DFT results

When GaCr4S8 [F-43m] is calculated with DFT-r2SCAN, the 4s-projected local density of states at the Fermi level per eV per gallium atom is 0.003, the 4p-projected local density of states at the Fermi level per eV per gallium atom is 0.004, the 3d-projected local density of states at the Fermi level per eV per chromium atom is 0.88 and the 3p-projected local density of states at the Fermi level per eV per sulfur atom is 0.68.